Compound	Symmetry	Case	Functional	Result	lab value
PbSiGe2	R3m	on the lattice of SnSiGe2	LDA	DOS near EF (about ±0.2 eV) 0.082 states/eV per atom	-
In3AlO6	Cm	-	PBEsol	E_f -1.9 eV per atom	-
ordered Sn0.5Si0.5O2	P-6m2, hexagonal	on the lattice of GeSiO4	PBEsol	me* 0.65 m₀	-
SrNi9P5	P63/mmc, hexagonal	-	PBE	E_f -0.7 eV per atom	-
Mg2PtO4	Imma, orthorhombic	-2.25% uniaxial strain along [001], other dimensions held	LDA	me* 0.74 m₀	-
ordered Sn0.5Ge0.25Si0.25O2	Cmmm, orthorhombic	+2.4% uniaxial strain along [001], other dimensions held	PBEsol+D3(BJ)	calculated smallest valence-to-conduction band gap at the same k-point 0.837 eV	-
Pb3Sn2ZnS6	P4mm	-	r2SCAN	crystallographic density Dx 6.182 g/cm^3; mean nearest-neighbour (NN) spacing 2.637 angstrom; lattice parameter a 4.137 angstrom; c-axis lattice parameter 17.53 angstrom; average first-shell bond length around the S site 2.881 angstrom	-
face-centered cubic Cu	-	-	LDA	stiffness matrix element C44 98.44 GPa	C44 75 GPa (single crystal, 300 K)